HSE06 with spin-orbit coupling gives In3Bi2S7 in Cmc21, No. 36 a HSE06 energy gap without minus with spin-orbit interaction of 0.00 eV.

HSE06 with spin-orbit coupling gives Bi2Ni3S2 in I213, No. 199 a HSE06 energy gap without minus with spin-orbit interaction of 0.00 eV.